Q: What does r2SCAN on r2SCAN+rVV10 geometries give for a surface Cu atom (bonded to H and 7 Cu; 0.1 Å above the adsorbate-free surface's top heavy atom; one of 2 alike) beside the adsorbed product of the step NH3 → NH2* + H* (NH3 dissociates at a bond to H) on bare Cu(110) slab (at a coverage of 0.93/nm²) (remark: the product may have lower forms)?
A: The ground-state q_Bader(Cu) is 0.11 e and the net Bader charge of the core-ionized copper atom, core-hole charge included is 0.58 e.